Simulation summary

interstitial N at the coincidence interface of tetragonal MoSi2(110) with bcc Ta(110), one solute atom per 1.06 nm², matched at 3:7 surface cells, rotated by 24.7°, Ta strained by 1.4% and -3.1%
functional: GGA-PBEsol
remark: not checked against measurements; an idealized interface, with no sites tried inside the Ta
segregation energy from an interstitial site in bulk MoSi2 (negative if bound) (most stable site): -5.03 eV